Calculated properties

Task: estimate the rev-vdW-DF2 result for an ordered monolayer of the alkyne C20H38 (R-C≡CH → RCC* + ½ H2, R = octadecyl) on bare W(110) substrate (4.04 molecules/nm², 2 per cell).
Answer: number of gauche torsions along the tails, N$_{g}$ 0 per cell, average number of bonds to the surface 6 per molecule and mean d(C_mol–W_surf) 2.21 Å

Task: estimate the RPBE ΔSCF on r²SCAN+rVV10 geometries result for a surface Ru atom (bonded to 6 Al and 4 Ru, and to N of the adsorbate; 0.2 Å above the adsorbate-free surface's top heavy atom; one of 2 alike) beside intact adsorbed SiMe2(NMe2)2 on bare RuAl(110) surface (adsorbed at an areal density of 1.00/nm²) (remark: its lab check passed, but had no case like this).
Answer: Ru 3d5/2 core-level shift with respect to the substrate line 0.14 eV

Q: What does LAK on r²SCAN geometries give for a Ga atom (bonded to 4 O at 1.81 to 1.86 Å) in low-density amorphous structure of InGaZnO$_{4}$ at 5.24 grams per cubic centimetre (sample 5, generated by quenching, no defect introduced) (remark: such values missed their lab check; a learned potential made the glass)?
A: The C_Q(⁷¹Ga) is -14.5 MHz.

Task: estimate the scalar-relativistic MP2 result for an isolated system of one neutral aluminum atom and one neutral krypton atom (zero of energy at infinitely separated atoms, lowest electronic state obtained) (remark: not checked against measurements).
Answer: interaction energy ΔE$_{int}$ at 0.6 Å 563.1 eV, interaction energy ΔE$_{int}$ at 0.7 Å 332.9 eV, interaction energy ΔE$_{int}$ at 0.8 Å 210.4 eV, interaction energy ΔE$_{int}$ at 0.9 Å 140.8 eV, interaction energy ΔE$_{int}$ at 1 Å 97.88 eV and interaction energy ΔE$_{int}$ at 1.1 Å 68.95 eV

Task: estimate the GGA-PBEsol result for GdAlO$_{3}$ perovskite (equilibrium Pnma lattice, pseudocubic a, b, c from shortest to longest, single domain under constant strain at 0 K) (remark: not checked against measurements).
Answer: effective k value along c over ±1 MV/cm 17.9, c-axis induced polarization at E = 1 MV/cm 1.49 μC/cm2 and W$_{st}$ (1 MV/cm, E ∥ c) 0.75 J/cm³

Task: estimate the r²SCAN+rVV10//rev-vdW-DF2 result for the reaction CHCO* → CHC* + O* on Ir(211) (remark: not checked against measurements).
Answer: reaction energy for separately adsorbed reactants and products -0.60 eV

Q: What does r²SCAN+rVV10 give for (Y, Ta) co-doped monoclinic HfO$_{2}$ (P21/c) with 6.25% Y and 6.25% Ta on the cation sites (on a (001) polar-phase template at -2% epitaxial strain, in its own energetically favored orientation, one Hf$_{28}$Y$_{2}$Ta$_{2}$O$_{64}$ quasirandom configuration)?
A: The effective coordination number of oxygen is 3.4 and the average bond distance of O to its bonded neighbors is 2.107 Å.

Task: estimate the r²SCAN+rVV10//rev-vdW-DF2 result for the reaction CH2CHCH(CH2)O* → CH2CH(O)CHCH* + H* on Mo(110) (remark: not checked against measurements).
Answer: reaction energy for separately adsorbed reactants and products -0.66 eV

Task: estimate the rev-vdW-DF2//r²SCAN+rVV10 result for the reaction SiH2Cl2(g) → SiHCl2* + H* (dissociative adsorption) at the two atoms of one dimer (bare Ge and bare Ge) on otherwise Cl-terminated Ge(001)-(2×1) (surface cell area 2.56 nm²) (remark: not checked against measurements).
Answer: energy of adsorption before reaction, with negative values for bound states -0.67 eV and reaction energy from separated reactants to product -1.22 eV

Q: What does optB88-vdW//rev-vdW-DF2 give for SiCl2N(C(CH3)(NCH3))(CH3) adsorbed on Ni-terminated δ-Ni2Si(100) (axes b < a < c) (remark: the same calculation in rev-vdW-DF2 missed its lab check)?
A: The formation energy with gas-phase CH$_{4}$, NH$_{3}$, SiH$_{4}$, HCl and H$_{2}$ molecules as reference is -0.28 eV.

Q: What does RPBE//rev-vdW-DF2 give for the Al$_{3}$Ta(110) surface reaction AlH$_{3}$(N(CH$_{3}$)$_{3}$) → AlH$_{3}$ + N(CH$_{3}$)$_{3}$ (Al termination, all species adsorbed) (remark: this method puts whole depositions too far uphill)?
A: The reaction energy for separately adsorbed reactants and products is -0.22 eV.

Task: estimate the harmonic transition-state theory on RPBE//rev-vdW-DF2 result for Ru(10-15): cyclo[CH$_{2}$CH$_{2}$CH$_{2}$CH$_{2}$CHCH]* → cyclo[CH$_{2}$CH$_{2}$CH$_{2}$CHCHCH]* + H*.
Answer: log10 of the forward rate constant in s⁻¹ at 200 °C 12.8, log10 of the forward rate constant in s⁻¹ at 300 °C 12.8, log10 of the forward rate constant in s⁻¹ at 400 °C 12.9, log10 of the reverse rate constant in s⁻¹ at 300 °C, per site at unit coverages 7.8 and common logarithm of the reaction probability per molecule striking the surface from the gas at 300 °C 0.0

Task: estimate the detailed balance with unit sticking on r²SCAN+rVV10//rev-vdW-DF2 result for the SiBrCl$_{3}$–TiSi$_{2}$(131) adsorption system (Strukturbericht C54 substrate, Si/Ti termination, Miller indices in the a < b < c setting) (remark: the same calculation in rev-vdW-DF2 missed its lab check on binding energies).
Answer: log10 of the desorption rate constant in s⁻¹ at 200 °C 7.1, log10 of the desorption rate constant in s⁻¹ at 300 °C 8.6 and log10 of the desorption rate constant in s⁻¹ at 400 °C 9.7

Q: What does transition-state theory on optB88-vdW//r²SCAN+rVV10 give for the reaction [C11H19O2]* + HfCl4 → Cl* + [C11H19O2]HfCl3 at a full inhibitor layer of 2,2,6,6-tetramethyl-3,5-heptanedione (enol) (bound by Hthd + NH2* → C11H19O2* + NH3; 1.7 per nm²) on a-Si$_{3}$N$_{4}$ with 4.3 NH$_{2}$/nm² and 4.3 NH/nm² (1.16 nm² surface unit cell, gas-phase pressure of 10 Pa) (remark: not checked against measurements; from a constrained structure, not a true saddle; its edge-sharing tetrahedra may be unusually reactive; one patch of a glass that a learned potential made; the final products' energy is unknown; the slab has a lower form; with estimated vibrations)?
A: The log10 of net reaction events per site per second at 150 °C, disregarding competing reactions is -35.0, the log10 of net reaction events per site per second at 250 °C, disregarding competing reactions is -28.6 and the log10 of net reaction events per site per second at 350 °C, disregarding competing reactions is -24.3.

Task: estimate the rev-vdW-DF2 result for breakdown of CH$_{3}$C(CH)NC(CH$_{3}$)N already adsorbed on Al/Ni-terminated NiAl(110) into CH$_{3}$C(CH)N* and CH$_{3}$CN* (remark: this method missed its lab check).
Answer: intrinsic activation energy of the surface step, from the adsorbed reactant 1.36 eV

Q: What does RPBE on rescaled r²SCAN geometries give for decohesion at a (111) layer of interstitial hydrogen atoms in aluminum (Al) (Fm-3m) (H areal density 7.26 nm⁻², i.e. 1 per 2 in-plane primitive cells, uncharged cell, interlayer spacing 2.30 Å at the cut) (remark: not checked against measurements)?
A: The change in unrelaxed cleavage energy per H atom with respect to the pristine crystal is -0.48 eV, the maximum traction under rigid separation (estimated at the r2SCAN peak-traction opening) is 7.37 GPa and the relative change in cohesive strength vs. the pure crystal (estimated at the r2SCAN peak-stress separation) is -31.9 %.

Task: estimate the CCSD(T)//ωB97X-D3(BJ) result for the gas-phase dissociative ionization e⁻ + SbH2(OiPr) → SbH2 + OiPr⁺ (rearranged) + 2 e⁻ (remark: not checked against measurements).
Answer: minimum energy thermochemically required for the reaction at 0 K 8.52 eV

Task: estimate the B2GP-PLYP-D3(BJ)//ωB97X-D3(BJ) result for the gas-phase dissociation BMe2Cl → BMeCl + CH3 (remark: not checked against measurements).
Answer: BDE at 0 K 4.39 eV

Task: estimate the transition-state theory on HSE06-D3(BJ)//r²SCAN+rVV10 with a CCSD(T) cluster correction result for the etch step (*Ge)(*Si)SiF2 + HF(g) → (*Ge)SiF3 + *SiH (HF breaking the Si-Si back bond; once the site has reacted with 1 F2) on Si0.5Ge0.5(100)-(2×1), with one F on each dimer atom (at the Si that starts bonded to F at 1.59, F at 1.59, Si at 2.34 and Ge at 2.38 Å, whose 2.34 Å bond breaks, 1.22 nm² cell) (remark: r2SCAN+rVV10 missed its lab check on barriers; one random arrangement of the alloy).
Answer: log10(r/s⁻¹) for barrier crossing per vacant site from the gas at 1 Torr and 25 °C -20.4, log10(r/s⁻¹) for barrier crossing per vacant site from the gas at 1 Torr and 250 °C -10.7, log10(r/s⁻¹) for barrier crossing per vacant site from the gas at 1 Torr and 600 °C -5.4, base-10 logarithm of the first-order rate constant in s⁻¹ for reaction of the adsorbed reactant at 25 °C -15.9, base-10 logarithm of the first-order rate constant in s⁻¹ for reaction of the adsorbed reactant at 250 °C -3.8 and base-10 logarithm of the first-order rate constant in s⁻¹ for reaction of the adsorbed reactant at 600 °C 2.6

Q: What does B3LYP-D4/C-PCM with no outer waters give for [Hg(SO$_{4}$)(H$_{2}$O)$_{5}$] in aqueous solution (octahedral, singlet, ligand bound by 1 sulfuryl O; ligand, in any protonation state: sulfate)?
A: The largest harmonic vibrational wave number ν̃ is 3823 1/cm.

Task: estimate the GGA-PBEsol result for $\mathrm{Mg_{i}}$ in cobalt disilicide (CoSi$_{2}$) (Fm-3m) (remark: not checked against measurements).
Answer: formation energy above that of the most favorable Mg site, at the Co-rich extreme where the formation energy of a native defect falls to zero 0.11 eV, formation energy above that of the most favorable Mg site, at the Si-rich extreme where the formation energy of a native defect falls to zero 0.00 eV and formation energy relative to the most stable Mg site, at the midpoint of the chemical potential range 0.00 eV

Task: estimate the transition-state theory on r²SCAN+rVV10 result for the reaction La-O + NH3 → La-NH2 + H-O of one molecule with one La-O bond in glassy LaAlO$_{3}$ (for one 2.79 Å bond chosen for a low-energy transition state, attacked La bonded to 6 O, leaving O bonded to 4 La at 87°, 127° and 130° to that bond) (remark: not checked against measurements; a learned potential made the glass; other bonds change too; the attacked bond doesn't fully break; no tunnelling or back reaction).
Answer: log10 of the pre-exponential factor in s⁻¹ at 25 °C, including the zero-point contribution 15.4, log10 of the pre-exponential factor in s⁻¹ at 400 °C, including the zero-point contribution 14.2 and log10 of the pre-exponential factor in s⁻¹ at 900 °C, including the zero-point contribution 13.8

Task: estimate the HSE06 ΔSCF result for a C atom (bonded to 1 H at 1.09 Å and 3 Si at 2.00 to 2.02 Å; 3.0 Å from the defect's centre; 0.5 Å into the amorphous SiO2 from the interface at the Si face (0001) of 4H-SiC) at an O vacancy (charge 0; 2.0 Å into the amorphous SiO2 from the interface at the Si face (0001) of 4H-SiC) in a stack of nitrided SiO2 on the polar faces of 4H-SiC (remark: atoms' shifts narrowly missed their lab check; one small model of the interface).
Answer: defect-induced shift in the C 1s binding energy of the same atom 0.14 eV

Q: What does optB88-vdW//rev-vdW-DF2 give for the decomposition of adsorbed HCO to adsorbed CO and adsorbed H on the silicon-terminated (10-11) face of hexagonal MoSi$_{2}$ (remark: the same calculation in rev-vdW-DF2 missed its lab check; the saddle has no imaginary mode on a rigid slab; a much lower path may exist; the saddle is mainly another motion than the bond's breaking)?
A: The intrinsic activation energy of the surface step, from the adsorbed reactant is 1.31 eV.